Simulation summary

We ran ωB97X-D3(BJ) on gaseous As(O)H⁻ (doublet, anion of: hydridooxoarsenic) and found that its harmonic frequency ω_1 (of 3 modes, lowest first) is 807 cm⁻¹, its harmonic frequency ω_2 (of 3 modes, lowest first) is 862 cm⁻¹ and its harmonic frequency ω_3 (of 3 modes, lowest first) is 1866 cm⁻¹.
We ran DD-r²SCAN on a substitutional osmium impurity at the hafnium site (OsHf) in monoclinic hafnia (spin-polarized, total moment 2 μB at charge state 0 and 1 μB at charge state -1) and found that its (0/−1) level relative to the valence band maximum is 3.97 eV and its (0/−1) level's depth below the conduction band minimum is 2.61 eV.
When an In atom (neighbours O at 2.08, 2.08, 2.13, 2.15 and 2.52 Å; nearest metal Ga at 3.14 Å; 2.33 Å from the defect) at an O vacancy (charge +1; the missing O was bonded to 2 In and 1 Ga; nearest metals Ga at 1.7 Å, In at 2.3 Å, In at 2.3 Å, Ga at 3.3 Å and Zn at 3.3 Å) in low-density a-InGaZnO4 (ρ = 4.75 g/cm³) is calculated with HSE06 on r²SCAN geometries (remark: a learned potential made the glass; this form is never the stable one in HSE06), the spin-up minus spin-down s-electron count in the atomic PAW sphere is 0.014 electrons, the p-projected spin density integrated over the atomic PAW sphere is 0.004 electrons and the local d spin magnetization in the PAW sphere is 0.001 electrons.
When an ordered monolayer of the aminosilane C6H17NSi (O-H* + R-SiMe2(NMe2) → O-SiMe2R* + HNMe2, R = ethyl) on α-quartz SiO2(0001) with 9.7 geminal silanols per nm² (2.44 molecules per nm², 2 per cell) is calculated with rev-vdW-DF2 (remark: not checked against measurements), the grafting energy per molecule from the vapour onto the ungrafted surface (favourable when negative) is -0.73 eV and the reaction energy per unit area relative to the uncoated surface and gas-phase molecules (negative = favorable) is -1.8 eV/nm².